Formula	Space group	System	Functional	Remark	Result
BaCu$_2$P$_2$	I4/mmm, tetragonal	(100)-plane biaxial strain: +3.6%	GGA-PBEsol	-	cell volume per atom 19.6 Å³/atom
RbPbRhF6	F-43m	-	RS-DDH	-	calculated minimum direct energy gap 5.466 eV
CaMn3SiGe3O12	R-3	-	LDA+U	not the ground state	conduction-band effective mass 0.39 m_e
Ta$_2$Si$_2$CGe$_3$	Cmm2, orthorhombic	-	HSE	-	DOS within ~0.2 eV of E$_F$ 0.308 states/eV per atom
TiGeO$_4$	I-4m2, tetragonal	-	HSE	-	calculated electronic band gap 4.02 eV
CdAg$_3$	Cmcm, orthorhombic	-	SOGGA	-	calculated electronic band gap 0.00 eV
SnGe$_3$O$_8$	C2/m, monoclinic	uniaxial [100] strain of +2%	r²SCAN	-	cell volume per atom 10.1 Å³/atom
Sn$_3$S$_2$Te$_4$	P3m1, trigonal	-	rev-vdW-DF2	-	enthalpy of formation -0.17 eV/atom
Y$_2$Ni$_6$AlTl$_3$	C2/m, monoclinic	(100)-plane biaxial strain: +1%	MS0	-	DOS within ~0.4 eV of E$_F$ 0.824 states/eV per atom
AuAgSn$_4$	P4/mmm, tetragonal	-	DFT-LDA	doubtful: it includes the strain energy of another functional's geometry	enthalpy of formation 0.00 eV/atom
Ti$_5$In$_4$Si	P4/mmm, tetragonal	-	GGA-PBEsol	-	cell volume per atom 17.6 Å³/atom
C4H4I2ZnN2	C2/c	on the lattice of C4H4I2HgN2	rVV10	-	reciprocal of the direction-averaged inverse hole effective mass 0.733 m_e